| formula | space group | functional | formation energy [eV per atom] |
|---|---|---|---|
| Na<sub>3</sub>Sr | Immm | r2SCAN | 0.04 |